- Tb2Se3 (terbium(III) selenide) [Pnma, #62]: r2SCAN 5d-projected electron count per Tb site in the occupied bands 1.9, 4p-projected electron count per Se site in the occupied bands 4.7, occupied Se 4p band centre relative to the VBM -2.41 eV
- Nb6MnGa [Pm-3, #200]: r2SCAN 4p-projected electron count per Ga site in the occupied bands 2.4, normalized first moment of the occupied Ga 4p projected density of states about E_F -2.77 eV
- Nb2V4Au3C3 [C2/c, #15]: r2SCAN 4d-projected electron count per Nb site in the occupied bands 4.1, normalized first moment of the occupied Nb 4d projected density of states about E_F -3.24 eV, 3d-projected electron count per V site in the occupied bands 3.9, normalized first moment of the occupied V 3d projected density of states about E_F -2.44 eV, 5d-projected electron count per Au site in the occupied bands 9.6, normalized first moment of the occupied Au 5d projected density of states about E_F -4.91 eV
- NiPt12Zn3 [P4/mmm]: r2SCAN 3d-projected electron count per Ni site in the occupied bands 8.7, normalized first moment of the occupied Ni 3d projected density of states about E_F -1.96 eV, 5d-projected electron count per Pt site in the occupied bands 9.0, normalized first moment of the occupied Pt 5d projected density of states about E_F -3.44 eV, 3d-projected electron count per Zn site in the occupied bands 10, normalized first moment of the occupied Zn 3d projected density of states about E_F -7.19 eV
- BiVO3 [P21/c, #14]: r2SCAN+U 6s-projected electron count per Bi site in the occupied bands 1.8, occupied Bi 6s band centre relative to the VBM -9.80 eV, 6p-projected electron count per Bi site in the occupied bands 1.3, occupied Bi 6p band centre relative to the VBM -5.54 eV, 3d-projected electron count per V site in the occupied bands 3.1, occupied V 3d band centre relative to the VBM -2.56 eV
- V5Zn2 [I4/mmm, #139]: r2SCAN 3d-projected electron count per V site in the occupied bands 4.0, normalized first moment of the occupied V 3d projected density of states about E_F -1.68 eV, 3d-projected electron count per Zn site in the occupied bands 10, normalized first moment of the occupied Zn 3d projected density of states about E_F -7.59 eV
- TiMn3Pt12 [P4/mmm, #123]: r2SCAN 3d-projected electron count per Ti site in the occupied bands 2.8, normalized first moment of the occupied Ti 3d projected density of states about E_F -3.08 eV, 3d-projected electron count per Mn site in the occupied bands 5.5, normalized first moment of the occupied Mn 3d projected density of states about E_F -2.90 eV, 5d-projected electron count per Pt site in the occupied bands 9.0, normalized first moment of the occupied Pt 5d projected density of states about E_F -3.56 eV
- K2Sc2SnSe6 [C2/m, #12]: r2SCAN+rVV10 3p-projected electron count per K site in the occupied bands 6.0, occupied K 3p band centre relative to the VBM -13.51 eV, 3d-projected electron count per Sc site in the occupied bands 1.6, 5s-projected electron count per Sn site in the occupied bands 1.2, occupied Sn 5s band centre relative to the VBM -7.48 eV, 5p-projected electron count per Sn site in the occupied bands 2.0